Computed values

amorphous SiO2 with 4.1 OH per nm², reaction [C2H2N3]* + Ru(tmm)(CO)3 → [C2H2N3]Ru(tmm)(CO)2* + CO (Ru(tmm)(CO)3 = tricarbonyl(trimethylenemethane)ruthenium) at a full inhibitor layer of 1,2,4-triazole (bound by triazole + OH* → C2H2N3* + H2O; 3.4 per nm²), 1.45 nm² cell | r2SCAN+rVV10 (remark: an unconfirmed saddle; one patch of a glass that a learned potential made; the slab has a lower form) | Bader charge of the reacting N atom at the transition state: -1.20 e | Bader charge of the reacting Ru atom at the transition state: 0.89 e | Bader charge of the reacting C atom at the transition state: 1.10 e
a-Si3N4 slab terminated by NH2 (4.3 nm⁻²) and NH (4.3 nm⁻²), reaction Ru(dmbd)(CO)3 → Ru(dmbd)(CO)2* + CO (Ru(dmbd)(CO)3 = tricarbonyl(2,3-dimethylbutadiene)ruthenium) at a full inhibitor layer of acetic acid (bound by AcOH + NH2* → C2H3O2* + NH3; 4.3 per nm²), 1.16 nm² surface unit cell | r2SCAN+rVV10 (remark: a spectator ligand has slipped on or left its metal; one patch of a glass that a learned potential made; the slab has a lower form) | Bader charge of the reacting N atom at the transition state: -1.88 e | Bader charge of the reacting Ru atom at the transition state: 0.88 e | Bader charge of the reacting C atom at the transition state: 1.15 e
bare Mo(110), reaction [C6H17N2Si]* + Mo(PhEt)2 → [C6H17N2Si]Mo(PhEt)* + PhEt (Mo(PhEt)2 = bis(ethylbenzene)molybdenum) at a full inhibitor layer of bis(dimethylamino)dimethylsilane (bound by SiMe2(NMe2)2 → SiC6H17N2* + ½ H2; 2.0 per nm²), 1.54 nm² cell | r2SCAN+rVV10 (remark: an unconfirmed saddle) | Bader charge of the reacting N atom at the transition state: -1.49 e | Bader charge of the reacting Mo atom at the transition state: 1.12 e
clean AlN(000-1)-(2×2) with Al adatoms, reaction SiH4(g) → SiH3* + H* (dissociative adsorption; SiH3 goes to the Al adatom and H to the N rest atom) at an adatom and the nearest rest atom (bare Al and bare N), surface cell area 1.00 nm² | r2SCAN+rVV10 | Bader charge of the reacting N atom at the transition state: -2.32 e | Bader charge of the reacting Al atom at the transition state: 2.44 e | Bader charge of the reacting Si atom at the transition state: 2.12 e | Bader charge of the reacting H atom at the transition state: -0.12 e